formula & system & functional & remark & core-level Hf 4f7/2 binding-energy shift (relative to the substrate's own line) [eV] \\
\hline
F-terminated amorphous HfO2 (6.7 F nm⁻²) & surface Hf atom (bonded to 3 O and 2 F, and to F of the adsorbate; 3.4 Å below the adsorbate-free surface's top heavy atom) beside reacted NF3 (split into NO (with O from the slab, with no bond to the surface) and 3 × F (on Hf)), adsorbed at an areal density of 0.84/nm² & PBEsol ΔSCF on r²SCAN+rVV10 geometries & its lab check passed, but had no case like this; one small patch, and a learned potential made the glass; the surface is metastable, as it has a lower form; other products may be lower; less sure for a transition metal in a compound & 1.08 \\